DFT results

Ba3CoScO6 (R-3c), at 600 K | r2SCAN+U | median mean free path Λ of thermal energy carriers 11 nm | median speed of heat-carrying phonons 2.9 km s⁻¹ | median phonon lifetime (heat-carrying modes) 4.6 ps
ordered Cd0.5Zn0.5Te0.5Se0.5 (Cc, No. 9) | r2SCAN with spin–orbit coupling | thermopower of the undoped material at 600 K assuming DOS-proportional scattering -992 μV/K | thermopower of the undoped material at 900 K assuming DOS-proportional scattering -663 μV/K
AlSbO3 (R-3) | r2SCAN+rVV10 | average frequency weighted by the Al partial VDOS 432 cm-1 | average frequency weighted by the Sb partial VDOS 179 cm-1 | average frequency weighted by the O partial VDOS 492 cm-1
Bi3O2Se3 (I4/mmm, No. 139) | r2SCAN+rVV10 (remark: has imaginary modes) | largest imaginary phonon frequency -10 cm-1 | highest phonon frequency ω_max 481 cm-1
D024 TiNi3 | r2SCAN with spin–orbit coupling (remark: The undoped crystal's own electrons and holes change the coefficient by 10 μV/K or more up to 10²¹ per cm³ at 300 K, up to 10²¹ at 600 K and up to 10²¹ at 900 K, and the second set's often at heavier doping and lower temperature too. Those values, of which some even have their sign reversed, hang on the overlap, and on giving electrons and holes the same relaxation time. HSE06 gives these bands no gap) | thermopower of the undoped material at 300 K assuming DOS-proportional scattering 46 μV/K | thermopower of the undoped material at 600 K assuming DOS-proportional scattering 89 μV/K | thermopower of the undoped material at 900 K assuming DOS-proportional scattering 84 μV/K
lithium hydrazinium tetrafluoroberyllate (LiBeN2H5F4) (Pna21, No. 33) | r2SCAN meta-GGA | powder SHG coefficient 0.32 pm/V | max. d_SHG (all polarizations parallel) 0.48 pm/V | Miller δ 0.304 pm/V
AgAsO2 (C2, No. 5) | r2SCAN meta-GGA | highest linear electro-optical (Pockels) coefficient 1.13 pm/V | maximum n³r 9.46 pm/V | highest n³r normalized by the relative permittivity in the field direction 0.87 pm/V
Cu2MnHfS4 (I-42m), at 300 K | r2SCAN meta-GGA | median mean free path Λ of thermal energy carriers 55 nm | median speed of heat-carrying phonons 1.8 km s⁻¹ | median phonon lifetime (heat-carrying modes) 27 ps